Simulation summary

Calculations on initially bare Si(111), with adatoms and rest atoms (2×2), after adsorbing 7.8 HF per nm² (1.53 nm² cell) with r²SCAN+rVV10 (remark: a rebuilt layer, which a real surface needn't reach; from a provisional projection) yield a mean ICOHP before the modification step for the back bonds to silicon that remain intact, at a lifted surface silicon atom bonded to 3 of the added fluorine atoms of -5.29 eV and a modified-surface mean ICOHP for the intact backbonds to Si at a lifted surface Si atom that binds 3 of the introduced F atoms of -6.04 eV.
Calculations on a rearranged form of amorphous Si3N4 with F and NH, after adsorbing 6.9 HF per nm² (1.16 nm² cell) with r²SCAN+rVV10 (remark: a rebuilt layer, which a real surface needn't reach; from a provisional projection; one patch of a glass that a learned potential made) yield a pre-modification mean ICOHP of the back bonds to Si that survive, at surface N that becomes bonded to 1 added H of -7.90 eV and a bond-averaged ICOHP for intact back bonds from surface N with 1 added H to neighboring Si, after modification of -8.52 eV.